AlBNAs (R3m), -2.25% biaxial strain in the (0001) plane, other dimensions held by PBEsol -> lowest optical-branch frequency at the BZ center (negative for an imaginary mode) 150.4 cm⁻¹